First-principles data

* Ru(C<sub>6</sub>H<sub>6</sub>)(TMM)/H<sub>2</sub>O process for thermal ALD of Ru on Ru(0001), doses: 10 Pa for 2 s then 100 Pa for 10 s, with 5 s purges, tmm: trimethylenemethane: a mean-field microkinetic model on optB88-vdW//rev-vdW-DF2 (worse than guessing on published processes) (remark: this model missed its lab check; the model has no sink for the precursor's carbon, so any that stays limits growth; no growth of Ru, with solid C favoured; that may be false, as this functional puts deposition too far uphill) net Ru growth per cycle (100 °C) 0.00 atoms/nm², net Ru growth per cycle (200 °C) 0.00 atoms/nm²